Calculated properties

HSE06+D3(BJ) predicts that Sb substituting for Se (site 1 of 7) in TaMo3Se7Te (P1) (1 in 14) (remark: doubtful: it includes the strain energy of another functional's geometry) has a substitution energy of 2.05 eV.
HSE gives a substitutional gadolinium impurity at the niobium site (GdNb) in A15 niobium-germanium (1 in 24) (remark: doubtful: the cell isn't fully relaxed) a substitution energy of 1.62 eV.
PET-OMat-S (machine-learned potential) predicts that a substitutional hafnium impurity at the zirconium site (HfZr) (6-fold site) in Al1 N2 Zr3 (P6₃/mmc, hexagonal) (1 in 24) has a substitution energy of 0.00 eV.
WC gives a substitutional arsenic impurity at the tin site (AsSn) in Ca1 Sn2 Y1 (P4/mmm, tetragonal) (1 in 16) (remark: doubtful: it includes the strain energy of another functional's geometry) a substitution energy of -0.37 eV.
GGA-PBEsol predicts that Te substituting for P (4-fold site) in Sr2Pd4P3 (I-4m2) (1 in 15) has a substitution energy of 0.68 eV.
TM predicts that a substitutional zinc impurity at the silicon site (ZnSi) in chalcopyrite cadmium silicon phosphide (1 in 8) (remark: doubtful: it includes the strain energy of another functional's geometry) has a substitution energy of 2.08 eV.
PET-OMAD-S (machine-learned potential) predicts that a substitutional gold impurity at the silver site (AuAg) in 2H delafossite silver aluminate (1 in 8) has a substitution energy of 0.17 eV.
rev-vdW-DF2 predicts that a substitutional tungsten impurity at the tantalum site (WTa) (16-fold site) in Co7 Nb3 Ta3 (R3m, rhombohedral) (1 in 12) (remark: doubtful: it includes the strain energy of another functional's geometry) has a substitution energy of 0.58 eV.
r²SCAN gives a substitutional scandium impurity at the titanium site (ScTi) in Al1 Co1 Pt1 Ti1 (R3m, rhombohedral) (1 in 8) a substitution energy of 0.11 eV.
r²SCAN predicts that a substitutional selenium impurity at the oxygen site (SeO) (site 1 of 9) in α-Zn₃BPO₇ (1 in 28) has a substitution energy of 3.88 eV.
HSE predicts that a substitutional yttrium impurity at the tungsten site (YW) in Al5 W1 (P6₃22, hexagonal) (1 in 8) (remark: doubtful) has a substitution energy of 1.41 eV.
r²SCAN predicts that a substitutional selenium impurity at the carbon site (SeC) in MAX-phase Ti₂GaC (1 in 8) has a substitution energy of 2.23 eV.
GGA-PBEsol predicts that a substitutional manganese impurity at the magnesium site (MnMg) in Cu5 Mg1 (P6/mmm, hexagonal) (1 in 6) has a substitution energy of 1.59 eV.
r²SCAN predicts that a substitutional arsenic impurity at the phosphorus site (AsP) (next to 2 Al and 2 B) in Al3 B2 Ga1 P6 (C2, monoclinic) (1 in 18) has a substitution energy of 0.33 eV.
r2SCAN+rVV10 predicts that a substitutional chromium impurity at the platinum site (CrPt) in Pt1 Te1 (R-3m, rhombohedral) (1 in 14) (remark: doubtful) has a substitution energy of 0.77 eV.
WC gives a substitutional zirconium impurity at the calcium site (ZrCa) in C2 Ca1 Co1 Fe1 (I-4m2, tetragonal) (1 in 5) (remark: doubtful: it includes the strain energy of another functional's geometry) a substitution energy of 0.51 eV.
GGA-PBEsol gives a substitutional tellurium impurity at the sulfur site (TeS) (site 3 of 3) in Cu2 S3 Si1 (Fdd2, orthorhombic) (1 in 12) a substitution energy of 1.12 eV.
GGA-PBEsol predicts that a substitutional carbon impurity at the nitrogen site (CN) in Hf1 N2 Sc1 (P6₃/mmc, hexagonal) (1 in 16) has a substitution energy of 2.30 eV.
AM05 gives Au substituting for Ir in IrGe4 (P3121) (1 in 6) (remark: doubtful: it includes the strain energy of another functional's geometry) a substitution energy of 1.53 eV.
r²SCAN gives a substitutional niobium impurity at the titanium site (NbTi) in Al1 Pt1 Ru1 Ti1 (P4mm, tetragonal) (1 in 8) a substitution energy of 1.50 eV.
GGA-PBEsol gives a substitutional aluminum impurity at the chromium site (AlCr) in MAX-phase Cr₂GaN (1 in 16) (remark: doubtful: the cells may be in different spin or electronic states, so their differences needn't come from the stated change) a substitution energy of 0.00 eV.
HSE gives a substitutional zirconium impurity at the yttrium site (ZrY) in Al2 Cu3 Y1 (Cmcm, orthorhombic) (1 in 4) a substitution energy of 0.89 eV.
r2SCAN+D3(BJ) gives Al substituting for Ga (site 5 of 6) in InGa6P2As5 (Imm2) (1 in 12) a substitution energy of -0.35 eV.
PET-MAD-S 1.6 (machine-learned potential) gives a substitutional scandium impurity at the tantalum site (ScTa) in Mo3 Ta3 W2 (R-3m, rhombohedral) (1 in 12) a substitution energy of 0.87 eV.
r²SCAN gives a substitutional nickel impurity at the iron site (NiFe) in L10 iron platinum (1 in 16) a substitution energy of 0.20 eV.
GGA-PBEsol predicts that a substitutional iridium impurity at the aluminum site (IrAl) (next to 1 N) in Al6 C3 N2 (R-3m, rhombohedral) (1 in 24) (remark: doubtful) has a substitution energy of 3.85 eV.
PET-OMAD-S (machine-learned potential) gives a substitutional germanium impurity at the aluminum site (GeAl) (next to 3 Ag, 5 Al and 5 Cu) in Ag1 Al5 Cu2 (Cm, monoclinic) (1 in 15) a substitution energy of 0.53 eV.
vdW-DF predicts that Sr substituting for Ba in BaPt2Ga2 (I4/mmm) (1 in 5) (remark: doubtful: it includes the strain energy of another functional's geometry) has a substitution energy of -0.01 eV.
N12 gives a substitutional germanium impurity at the tin site (GeSn) in As1 Ni2 Sn1 (Pmmn, orthorhombic) (1 in 8) a substitution energy of 0.23 eV.
optB88-vdW gives Ta substituting for V (site 1 of 2) in SrNb2V2O11 (Cm) (1 in 4) (remark: doubtful: it includes the strain energy of another functional's geometry) a substitution energy of -0.85 eV.
HSE gives Sc substituting for Ca in CsCaP (P4/nmm) (1 in 8) (remark: doubtful: it includes the strain energy of another functional's geometry) a substitution energy of 0.64 eV.
GGA-PBEsol predicts that Sc substituting for Ta in LaTaO4 (Cmc21) (1 in 4) has a substitution energy of 3.98 eV.